At the r²SCAN level, Ni7PdSi8 (P-1) shows a B$_{0}$ of 178 GPa.

Experimentally, ZnSe (F-43m) has a bulk modulus of 61.8 GPa. At the r²SCAN level, zinc selenide (ZnSe) shows a B$_{0}$ of 65 GPa.

According to r2SCAN+U, Ni$_{6}$O$_{7}$ (P$\bar{1}$, #2) has a B$_{0}$ of 177 GPa.

According to r²SCAN, PtAu2 (P-3m1) has a B$_{0}$ of 191 GPa.